Relaxed structures from a DFT study of C on Sb's site at the Ga core of the 90° Shockley partial in GaSb (F-43m)

They can include metastable forms and reference structures, such as a clean host or a free molecule. Learned potentials proposed many of the starting structures, and made any amorphous part.

The defect in the dipole's cell (CGa288Sb287), relaxed in r2SCAN:
576
Lattice="21.2393 -21.3152 0.0118 23.7565 21.3152 -0.032 0 0 17.3492" pbc="T T T"
Sb 22.128 -18.202 0.013
Ga 24.61 -17.309 0.013
Sb 24.491 -14.651 0.009
Sb 16.972 -14.632 0.01
Ga 19.482 -13.74 0.013
Ga 26.96 -13.722 0.004
Sb 11.879 -11.09 0.02
Sb 19.441 -11.075 0.008
Sb 26.922 -11.08 0.001
Ga 21.954 -10.201 0.006
Sb 29.428 -7.57 -0.004
Sb 21.984 -7.541 0.005
Ga 24.493 -6.655 0.002
Ga 31.923 -6.718 0.017
Ga 9.305 -6.613 0.015
Sb 31.967 -4.064 0.016
Sb 24.609 -3.995 0.001
Sb 9.217 -3.948 0.016
Ga 4.145 -3.107 0.017
Ga 19.66 -3.087 -0.004
Ga 27.12 -3.101 -0.006
Sb 19.994 -0.443 -0.005
Ga 1.234 0.453 0.032
Sb 22.818 3.1 -0.004
Sb 38.349 3.065 0.005
C 15.465 3.255 0.03
Ga 17.398 3.842 0.013
Ga 25.346 4.006 -0.005
Ga 40.847 4.022 -0.01
Sb 17.984 6.524 0.013
Sb 33.091 6.606 0.023
Sb 25.485 6.663 -0.002
Ga 20.462 7.479 -0.001
Ga 28.009 7.543 0.002
Ga 35.623 7.528 -0.006
Sb 20.537 10.15 0.003
Sb 13.129 10.174 -0.013
Sb 28.056 10.209 -0.001
Ga 15.611 11.039 0.025
Ga 23.024 11.072 -0.007
Ga 30.574 11.099 0.012
Sb 23.008 13.739 -0.009
Sb 30.555 13.771 -0.005
Ga 18.054 14.569 -0.015
Ga 25.502 14.642 -0.012
Sb 25.404 17.306 -0.019
Ga 20.403 18.182 -0.017
Sb 3.776 -0.448 0.096
Ga 8.654 0.438 0.087
Ga 33.063 3.91 0.069
Sb 15.584 13.677 0.067
Ga 34.466 -3.267 0.188
Ga 15.059 1.249 0.273
Sb 34.984 -0.685 0.695
Ga 12.774 0.779 1.261
Ga 14.507 4 1.682
Sb 37.625 -0.659 1.919
Sb 13.236 -3.843 1.995
Sb 11.973 3.233 1.978
Sb 30.631 -11.108 2.146
Ga 13.175 -6.533 2.093
Ga 15.842 -2.935 2.091
Sb 31.102 -0.505 2.121
Sb 23.72 -0.443 2.146
Sb 16.363 -0.292 2.129
Ga 26.269 0.456 2.091
Ga 42.515 0.474 2.14
Sb 18.997 3.108 2.084
Sb 26.612 3.104 2.15
Ga 21.523 3.991 2.12
Ga 7.049 4.052 2.125
Sb 14.396 6.639 2.111
Ga 9.429 7.578 2.092
Ga 16.845 7.553 2.146
Sb 21.652 17.287 2.15
Ga 24.121 18.194 2.148
Sb 18.391 -18.189 2.18
Ga 20.883 -17.288 2.183
Sb 20.752 -14.634 2.178
Sb 28.196 -14.624 2.154
Ga 15.655 -13.787 2.18
Ga 23.248 -13.754 2.175
Sb 15.649 -11.096 2.17
Sb 23.202 -11.098 2.171
Ga 33.135 -10.304 2.164
Ga 10.619 -10.154 2.192
Ga 18.172 -10.191 2.18
Ga 25.693 -10.205 2.173
Sb 33.117 -7.675 2.169
Sb 25.716 -7.553 2.17
Sb 10.636 -7.455 2.178
Sb 18.208 -7.514 2.181
Ga 28.211 -6.678 2.163
Ga 20.741 -6.648 2.175
Sb 5.455 -3.968 2.195
Sb 20.864 -3.986 2.179
Sb 28.302 -4.022 2.163
Ga 38.004 -3.275 2.168
Ga 30.798 -3.166 2.188
Ga 23.392 -3.093 2.167
Ga 7.965 -3.022 2.227
Ga 5.092 0.456 2.245
Ga 18.881 0.459 2.203
Sb 4.609 3.101 2.173
Ga 36.931 3.863 2.168
Ga 29.188 3.964 2.161
Sb 21.733 6.642 2.161
Sb 29.285 6.64 2.162
Sb 36.882 6.574 2.156
Ga 24.234 7.55 2.162
Ga 31.831 7.506 2.205
Sb 16.854 10.183 2.186
Sb 24.29 10.211 2.164
Sb 31.864 10.203 2.178
Ga 19.327 11.075 2.167
Ga 26.796 11.109 2.163
Sb 19.29 13.725 2.168
Sb 26.782 13.775 2.16
Ga 21.762 14.631 2.16
Ga 29.291 14.681 2.166
Sb 23.779 20.855 2.158
Ga 35.589 -6.823 2.276
Sb 34.282 3.009 2.292
Sb 35.56 -4.19 2.376
Sb 7.684 -0.358 2.407
Ga 33.546 0.441 2.612
Sb 12.708 -0.326 3.808
Sb 15.41 3.14 4.145
Ga 12.09 -2.921 4.204
Sb 41.229 -0.464 4.246
Ga 29.868 0.439 4.243
Ga 38.653 0.453 4.202
Ga 10.748 4.12 4.193
Sb 24.486 -14.654 4.345
Sb 16.969 -14.644 4.344
Ga 19.482 -13.751 4.345
Ga 26.968 -13.771 4.338
Sb 19.445 -11.087 4.341
Sb 26.91 -11.124 4.338
Ga 29.394 -10.262 4.322
Ga 21.957 -10.211 4.341
Ga 14.392 -10.146 4.328
Sb 21.988 -7.552 4.337
Sb 29.383 -7.628 4.331
Sb 14.411 -7.449 4.298
Ga 31.886 -6.862 4.337
Ga 24.492 -6.658 4.337
Ga 16.947 -6.555 4.331
Sb 31.882 -4.243 4.334
Sb 24.608 -4.001 4.331
Sb 17.026 -3.869 4.322
Ga 19.614 -3.071 4.34
Ga 27.114 -3.111 4.329
Sb 27.379 -0.456 4.301
Ga 1.255 0.462 4.328
Ga 22.523 0.457 4.349
Sb 22.791 3.111 4.295
Sb 38.319 3.098 4.322
Sb 8.267 3.225 4.303
Ga 17.901 3.96 4.317
Ga 25.335 4.001 4.305
Ga 40.845 4.01 4.31
Sb 18.024 6.624 4.325
Sb 10.666 6.74 4.255
Sb 25.495 6.665 4.323
Ga 13.169 7.513 4.285
Ga 20.506 7.521 4.332
Ga 35.623 7.514 4.335
Ga 28.021 7.557 4.324
Sb 13.14 10.156 4.319
Sb 20.556 10.176 4.332
Sb 28.079 10.233 4.325
Ga 23.039 11.087 4.334
Ga 30.603 11.146 4.335
Sb 23.009 13.746 4.329
Sb 30.62 13.837 4.327
Ga 18.054 14.586 4.346
Ga 25.5 14.64 4.326
Sb 25.386 17.298 4.319
Ga 20.409 18.197 4.314
Sb 22.135 -18.199 4.352
Ga 24.615 -17.304 4.353
Sb 11.88 -11.099 4.353
Ga 9.389 -6.487 4.354
Sb 39.217 -4.078 4.362
Sb 9.423 -3.774 4.353
Ga 4.117 -3.116 4.351
Sb 3.765 -0.455 4.351
Sb 19.981 -0.432 4.411
Ga 15.19 0.48 4.357
Sb 30.421 3.059 4.357
Sb 33.085 6.595 4.405
Ga 15.623 11.016 4.363
Sb 15.603 13.646 4.406
Ga 34.291 -3.295 4.543
Ga 33.046 3.898 4.466
Ga 8.803 0.649 4.677
Sb 33.8 -0.7 5.067
Ga 11.097 0.646 5.659
Sb 31.148 -0.679 6.265
Sb 37.665 -0.506 6.434
Ga 42.496 0.459 6.42
Sb 11.838 3.133 6.366
Ga 14.323 3.993 6.407
Ga 9.441 7.569 6.446
Sb 18.368 -18.2 6.516
Ga 20.869 -17.301 6.523
Sb 20.741 -14.642 6.52
Sb 28.202 -14.621 6.519
Ga 23.242 -13.767 6.518
Ga 15.701 -13.734 6.511
Sb 15.671 -11.061 6.493
Sb 23.192 -11.109 6.514
Sb 30.639 -11.111 6.489
Ga 33.141 -10.299 6.504
Ga 10.618 -10.161 6.52
Ga 18.189 -10.17 6.501
Ga 25.685 -10.223 6.507
Sb 33.12 -7.663 6.523
Sb 25.698 -7.573 6.508
Sb 10.634 -7.463 6.519
Sb 18.218 -7.501 6.487
Ga 28.194 -6.718 6.504
Ga 20.751 -6.648 6.502
Ga 13.166 -6.531 6.483
Sb 28.253 -4.073 6.506
Sb 5.434 -3.998 6.509
Sb 20.872 -3.992 6.494
Sb 13.216 -3.835 6.463
Ga 30.745 -3.284 6.485
Ga 37.962 -3.175 6.509
Ga 23.399 -3.095 6.498
Ga 7.932 -3.044 6.501
Ga 15.81 -2.98 6.541
Sb 23.743 -0.446 6.506
Ga 26.249 0.478 6.489
Sb 4.626 3.119 6.504
Sb 19.105 3.095 6.5
Sb 26.579 3.123 6.488
Ga 21.612 3.984 6.493
Ga 29.138 4.002 6.488
Ga 37.034 3.991 6.528
Ga 7.088 4.058 6.502
Sb 14.34 6.64 6.48
Sb 21.746 6.646 6.5
Sb 29.267 6.667 6.503
Sb 36.946 6.662 6.502
Ga 16.826 7.51 6.502
Ga 24.247 7.543 6.496
Ga 31.806 7.546 6.539
Sb 16.845 10.155 6.531
Sb 24.296 10.205 6.499
Sb 31.854 10.228 6.513
Ga 19.325 11.051 6.502
Ga 26.801 11.096 6.497
Sb 19.299 13.699 6.5
Sb 26.775 13.76 6.492
Ga 21.762 14.64 6.496
Ga 29.281 14.656 6.49
Sb 21.657 17.301 6.488
Ga 24.13 18.208 6.488
Sb 23.806 20.872 6.465
Ga 35.599 -6.815 6.58
Sb 35.567 -4.182 6.649
Sb 7.348 -0.428 6.612
Ga 4.868 0.456 6.555
Ga 18.676 0.455 6.574
Sb 34.511 3.061 6.638
Sb 16.074 -0.323 6.71
Ga 35.236 0.487 6.946
Sb 11.086 -0.403 8.187
Ga 11.721 -2.996 8.546
Ga 30.127 0.448 8.543
Sb 14.44 -7.498 8.633
Sb 27.541 -0.454 8.593
Sb 41.388 -0.466 8.627
Ga 38.903 0.435 8.554
Sb 30.444 3.093 8.636
Ga 10.715 4.075 8.564
Sb 10.658 6.702 8.614
Sb 22.145 -18.199 8.69
Ga 24.633 -17.309 8.691
Sb 24.499 -14.652 8.686
Sb 16.972 -14.63 8.685
Ga 19.48 -13.733 8.688
Ga 26.972 -13.729 8.68
Sb 11.876 -11.09 8.694
Sb 19.436 -11.065 8.682
Sb 26.93 -11.085 8.677
Ga 14.399 -10.179 8.665
Ga 21.952 -10.2 8.681
Ga 29.426 -10.223 8.663
Sb 29.432 -7.577 8.674
Sb 21.98 -7.539 8.68
Ga 24.489 -6.652 8.677
Ga 31.932 -6.74 8.693
Ga 9.305 -6.613 8.689
Ga 16.978 -6.624 8.67
Sb 31.972 -4.081 8.691
Sb 39.208 -4.106 8.654
Sb 17.098 -3.962 8.662
Sb 24.603 -3.99 8.675
Sb 9.219 -3.947 8.689
Ga 4.153 -3.099 8.692
Ga 19.653 -3.101 8.671
Ga 27.116 -3.097 8.668
Sb 20.009 -0.456 8.668
Ga 1.239 0.454 8.71
Ga 22.519 0.458 8.654
Sb 8.29 3.108 8.662
Sb 22.835 3.106 8.671
Sb 38.349 3.064 8.68
Sb 15.506 3.246 8.685
Ga 33.053 3.911 8.743
Ga 17.985 4.049 8.675
Ga 25.358 4.009 8.67
Ga 40.847 4.023 8.665
Sb 33.087 6.606 8.697
Sb 18.063 6.683 8.683
Sb 25.488 6.667 8.673
Ga 13.146 7.53 8.655
Ga 28.01 7.546 8.677
Ga 35.62 7.528 8.668
Ga 20.545 7.559 8.673
Sb 13.133 10.16 8.663
Sb 20.572 10.207 8.678
Sb 28.058 10.212 8.673
Ga 15.615 11.029 8.702
Ga 23.057 11.106 8.668
Ga 30.575 11.1 8.686
Sb 15.585 13.669 8.742
Sb 23.023 13.764 8.665
Sb 30.556 13.772 8.669
Ga 18.055 14.567 8.66
Ga 25.515 14.657 8.663
Sb 25.412 17.317 8.656
Ga 20.403 18.181 8.659
Sb 3.783 -0.441 8.774
Ga 8.617 0.432 8.752
Ga 34.466 -3.271 8.863
Ga 14.957 0.684 8.988
Sb 34.983 -0.688 9.37
Ga 12.678 0.65 10.012
Sb 37.624 -0.662 10.594
Sb 13.229 -3.847 10.676
Sb 11.895 3.138 10.714
Sb 20.753 -14.632 10.85
Sb 28.205 -14.629 10.836
Ga 23.251 -13.754 10.849
Sb 15.647 -11.093 10.844
Sb 23.202 -11.098 10.844
Sb 30.639 -11.12 10.83
Ga 25.695 -10.207 10.845
Sb 25.715 -7.553 10.842
Ga 28.211 -6.677 10.835
Ga 13.172 -6.536 10.767
Sb 28.301 -4.02 10.834
Ga 38.004 -3.279 10.844
Ga 23.386 -3.089 10.843
Ga 15.856 -3.02 10.816
Sb 31.101 -0.507 10.792
Sb 23.721 -0.439 10.825
Ga 26.269 0.46 10.767
Ga 42.517 0.474 10.815
Sb 26.597 3.109 10.84
Ga 36.928 3.863 10.841
Ga 7.084 4.049 10.823
Ga 21.623 3.998 10.847
Ga 29.176 3.965 10.842
Sb 29.282 6.641 10.839
Sb 36.88 6.575 10.83
Sb 21.751 6.654 10.846
Ga 9.441 7.564 10.79
Ga 24.248 7.558 10.843
Sb 24.299 10.219 10.841
Ga 19.329 11.078 10.848
Ga 26.803 11.114 10.84
Sb 19.29 13.727 10.845
Sb 26.787 13.779 10.835
Ga 21.763 14.633 10.836
Ga 29.296 14.685 10.841
Sb 21.653 17.288 10.825
Ga 24.123 18.195 10.823
Sb 23.782 20.856 10.835
Sb 18.394 -18.188 10.852
Ga 20.887 -17.287 10.854
Ga 15.653 -13.784 10.853
Ga 33.148 -10.334 10.859
Ga 10.617 -10.157 10.867
Ga 18.169 -10.184 10.857
Sb 33.124 -7.698 10.851
Sb 10.634 -7.459 10.853
Sb 18.202 -7.506 10.865
Ga 20.737 -6.649 10.851
Sb 5.46 -3.964 10.869
Sb 20.858 -3.986 10.859
Ga 30.799 -3.169 10.857
Ga 7.971 -3.018 10.904
Sb 16.412 -0.404 10.903
Ga 18.907 0.449 10.87
Ga 5.102 0.458 10.927
Sb 4.634 3.105 10.857
Sb 19.13 3.103 10.85
Ga 14.306 4.123 10.892
Sb 14.359 6.735 10.859
Ga 16.853 7.543 10.863
Ga 31.828 7.505 10.88
Sb 16.855 10.178 10.869
Sb 31.862 10.202 10.853
Ga 35.591 -6.83 10.953
Sb 34.277 3.01 10.963
Sb 35.561 -4.196 11.051
Sb 7.695 -0.354 11.093
Ga 33.544 0.441 11.284
Sb 12.7 -0.37 12.553
Ga 12.082 -2.959 12.901
Sb 41.228 -0.465 12.919
Ga 29.868 0.439 12.914
Ga 38.653 0.453 12.875
Sb 22.135 -18.199 13.024
Ga 24.616 -17.305 13.026
Sb 24.487 -14.655 13.019
Sb 16.968 -14.644 13.016
Ga 19.481 -13.751 13.017
Ga 26.969 -13.772 13.016
Sb 11.879 -11.1 13.028
Sb 19.444 -11.088 13.015
Sb 26.909 -11.125 13.011
Ga 29.393 -10.26 12.995
Ga 21.956 -10.211 13.013
Ga 14.391 -10.146 13.004
Sb 21.987 -7.551 13.011
Sb 29.383 -7.626 13.002
Sb 14.409 -7.45 12.976
Ga 31.885 -6.862 13.007
Ga 24.491 -6.658 13.008
Ga 16.948 -6.564 13.035
Ga 9.387 -6.495 13.031
Sb 31.882 -4.243 13.003
Sb 39.217 -4.08 13.038
Sb 24.608 -4.001 13.003
Sb 9.417 -3.785 13.033
Ga 4.119 -3.116 13.026
Ga 19.613 -3.071 13.024
Ga 27.113 -3.11 13.001
Sb 3.773 -0.454 13.031
Sb 27.379 -0.455 12.975
Ga 1.26 0.462 13.005
Ga 22.528 0.458 13.032
Sb 22.79 3.112 13.047
Sb 30.421 3.059 13.031
Sb 38.318 3.099 12.993
Sb 8.277 3.228 13.029
Ga 17.901 3.955 13.02
Ga 25.334 4.001 13.017
Ga 40.844 4.01 12.98
Ga 10.778 4.075 12.964
Sb 18.02 6.619 13.038
Sb 10.676 6.708 12.951
Sb 25.494 6.665 13.008
Ga 20.502 7.519 13.013
Ga 35.623 7.513 13.01
Ga 28.021 7.556 13.004
Sb 13.138 10.152 13.044
Sb 20.554 10.174 13.012
Sb 28.078 10.232 13.004
Ga 15.621 11.011 13.05
Ga 23.038 11.086 13.01
Ga 30.602 11.144 13.012
Sb 23.009 13.745 13.006
Sb 30.618 13.834 13.003
Ga 18.053 14.584 13.025
Ga 25.5 14.64 13.001
Sb 25.388 17.298 12.993
Ga 20.409 18.196 12.989
Sb 17.027 -3.881 13.059
Sb 19.988 -0.431 13.094
Ga 15.191 0.459 13.066
Sb 15.408 3.128 13.128
Ga 33.045 3.897 13.14
Sb 33.085 6.595 13.08
Ga 13.168 7.507 13.071
Sb 15.603 13.642 13.084
Ga 34.29 -3.295 13.215
Ga 8.825 0.653 13.371
Sb 33.8 -0.7 13.739
Ga 11.109 0.66 14.387
Sb 31.148 -0.677 14.936
Sb 37.665 -0.505 15.108
Ga 42.494 0.458 15.093
Sb 11.969 3.112 15.121
Ga 9.439 7.569 15.126
Sb 23.804 20.87 15.137
Sb 18.363 -18.2 15.187
Ga 20.864 -17.302 15.192
Sb 20.739 -14.644 15.191
Sb 28.197 -14.618 15.2
Ga 23.239 -13.767 15.19
Ga 15.702 -13.736 15.184
Sb 15.672 -11.063 15.168
Sb 23.19 -11.109 15.186
Sb 30.634 -11.109 15.162
Ga 33.126 -10.27 15.197
Ga 10.62 -10.161 15.197
Ga 18.192 -10.18 15.181
Ga 25.682 -10.222 15.177
Sb 25.697 -7.572 15.179
Sb 33.113 -7.641 15.203
Sb 10.636 -7.464 15.196
Sb 18.225 -7.514 15.175
Ga 28.192 -6.716 15.175
Ga 20.753 -6.648 15.179
Ga 13.171 -6.535 15.166
Sb 28.253 -4.072 15.177
Sb 5.431 -4 15.185
Sb 20.877 -3.991 15.173
Sb 13.219 -3.841 15.158
Ga 30.744 -3.281 15.154
Ga 37.962 -3.172 15.184
Ga 23.404 -3.099 15.174
Ga 7.93 -3.048 15.181
Sb 23.745 -0.451 15.187
Ga 4.883 0.452 15.237
Ga 18.663 0.469 15.238
Ga 26.251 0.474 15.167
Sb 4.609 3.114 15.184
Sb 26.594 3.119 15.179
Ga 21.511 3.98 15.223
Ga 29.149 4.001 15.17
Ga 37.036 3.991 15.201
Ga 7.061 4.061 15.197
Sb 14.362 6.521 15.231
Sb 21.726 6.635 15.185
Sb 29.271 6.666 15.18
Sb 36.947 6.661 15.176
Ga 16.804 7.5 15.223
Ga 24.233 7.535 15.177
Ga 31.809 7.545 15.216
Sb 16.84 10.144 15.214
Sb 24.287 10.197 15.176
Sb 31.855 10.228 15.19
Ga 19.318 11.042 15.183
Ga 26.793 11.091 15.174
Sb 19.297 13.691 15.178
Sb 26.771 13.755 15.168
Ga 21.759 14.636 15.173
Ga 29.278 14.654 15.166
Sb 21.655 17.297 15.163
Ga 24.128 18.204 15.162
Ga 35.597 -6.81 15.254
Sb 35.567 -4.178 15.322
Ga 15.795 -2.917 15.265
Sb 7.369 -0.429 15.302
Sb 18.965 3.112 15.274
Sb 34.514 3.062 15.309
Sb 16.061 -0.235 15.447
Ga 35.236 0.488 15.618
Ga 14.555 3.827 15.633
Sb 11.136 -0.397 16.891
Ga 11.719 -2.997 17.233
Ga 30.131 0.445 17.219
Ga 38.903 0.436 17.228
Ga 10.699 4.082 17.215
Ga 14.403 -10.182 17.341
Ga 29.417 -10.216 17.332
Sb 14.444 -7.502 17.312
Ga 16.978 -6.618 17.346
Sb 39.208 -4.104 17.329
Sb 17.107 -3.952 17.34
Sb 27.546 -0.459 17.268
Sb 41.388 -0.465 17.3
Ga 22.506 0.452 17.329
Sb 8.282 3.109 17.337
Sb 30.459 3.089 17.311
Sb 10.667 6.713 17.282
Ga 13.162 7.549 17.326
